DFT results

rev-vdW-DF2 predicts that the reaction CH3CH2CHC* → CH3CHCHC* + H* on Ir(100) has a C-H separation at the saddle point for the dissociating bond of 1.21 Å, a rigid-slab imaginary frequency at the first-order saddle point, given as a positive number of 69 cm-1, a q<sub>Bader</sub>(ads) at the TS of -0.24 e and a zero-point energy contribution to the forward activation barrier of -0.07 eV.
rev-vdW-DF2 gives *Ru(CH<sub>2</sub>CHCHCH<sub>2</sub>)(CO)<sub>3</sub> → *Ru(CH<sub>2</sub>CHCHCH)(CO)<sub>3</sub> + *H on Ru(0001) predosed with hydrogen to 10.1 atoms nm⁻² (in-plane cell area 1.59 nm²) (remark: the search may have missed a lower arrangement of the layer) a C-H separation at the saddle point for the dissociating bond of 1.73 Å, a rigid-slab imaginary frequency at the first-order saddle point, given as a positive number of 506 cm-1, a q<sub>Bader</sub>(ads) at the TS of -1.06 e and a zero-point energy contribution to the forward activation barrier of -0.16 eV.